First-principles data

When a (010) slab of yttrium iridium germanide (YIrGe) in Pnma (film thickness 8.5 Å) is calculated with rev-vdW-DF2, the E_vac − E_F is 3.9 eV.
When a (001) slab of Ag-Cu-In compound Ag2CuIn4 in C2/m (film thickness 5.4 Å) is calculated with r²SCAN+rVV10+SOC, the E_vac − E_F is 4.3 eV.
We ran HSE on a (10-10) slab of Nb-Co compound NbCo in P6_3/mmc (film thickness 12.9 Å) and found that its E_vac − E_F is 4.4 eV.
When the Sc6SiSe5 (010) surface in C2/m (film thickness 11.5 Å) is calculated with LDA, the E_vac − E_F is 3.2 eV.
When a (010) slab of hafnium zirconium tungsten carbide (HfZrW2C4) in C2/m (film thickness 6.3 Å) is calculated with HSE12s, the E_vac − E_F is 3.7 eV.
When a (001) slab of Pt-Au-Ag compound Pt2AuAg8 in C2/m (film thickness 12.2 Å) is calculated with GGA-PBEsol, the E_vac − E_F is 4.6 eV.
When a (10-10) slab of La-Pt-Ni-In compound La3Pt2NiIn3 in P-62m (film thickness 19.7 Å) is calculated with LDA, the E_vac − E_F is 3.1 eV.
We ran HSE on a (010) film of Sr3PdCu (about 8 Å thick (on the ordered crystal's own axes), with Na for the outermost Sr) (remark: doubtful: this k-mesh is coarse for a metal) and found that its E_vac − E_F is 3.0 eV.
When the (100) surface of NbPt in Pmma (11.5 Å film) is calculated with HSE, the E_vac − E_F is 4.7 eV.
When a (11-20) slab of Ru-Ni-Cu compound RuNi3Cu2 in P3m1 (film thickness 7.6 Å) is calculated with HSE (remark: doubtful), the E_vac − E_F is 4.1 eV.
We ran vdW-DF3-opt1 on the TiNbCN (001) surface in C2/m (film thickness 15.5 Å) and found that its E_vac − E_F is 3.5 eV.
When a (100) slab of Ta-Zn compound TaZn8 in I4/mmm (film thickness 4.1 Å) is calculated with HSE, the E_vac − E_F is 4.2 eV.